Simulation summary

N on O's site with added H near the interface of amorphous SiO2 on amorphous InGaZnO4, 1.1 Å into the amorphous InGaZnO4 from interface 2; HISS (remark: one site in one model; a metastable level in HSE06; the passivant doesn't stay bonded at the defect; includes a wider rearrangement of the stack; an unsure charge correction; the same calculation in HSE06 missed its lab check); ε(+2/+1) − E$_{VBM}$, a-InGaZnO$_{4}$ 1.22 eV